DFT results

According to r2SCAN, Cu3TaS2Te2 (Cmm2) (+3% uniaxial strain along [010]) has a largest S–ligand distance in the first coordination shell of 2.372 Å and a ⟨ε⊥⟩ of -0.487 %.

At the PBEsol level, ordered AlAs0.5Sb0.5 (P3m1) shows an E_f of -0.23 eV atom⁻¹.

According to DD-PBE0+SOC, BeMgSi2P4 (I-4) has a calculated energy gap of 1.92 eV.

According to PET-OMAD-S (machine-learned potential), YBiV2O8 (I-4m2) has a cell volume per atom of 13.7 Å³/atom.

At the r2SCAN level, AsInO3 (Pna21) shows a crystal density of 6.135 g/cm³, a mean NN distance of 1.884 Å, a cell parameter a of 6.082 Å, a unit-cell parameter b of 5.275 Å, a c of 8.023 Å and a mean As-site bond distance (CN = 6) of 2.301 Å.

At the r2SCAN level, VW (Fd-3m) (ε_biax = +1.5% in the (111) plane, all other strains zero) shows a lowest zone-center optical phonon frequency (negative if imaginary) of 181.9 cm⁻¹.

At the SG4 level, BaAu (P63/mmc) shows a θD from the mean sound velocity of 143.4 K.

According to SCAN0, Sc2AlN3 (Immm) (at 2 GPa) has a calculated energy gap of 2.53 eV.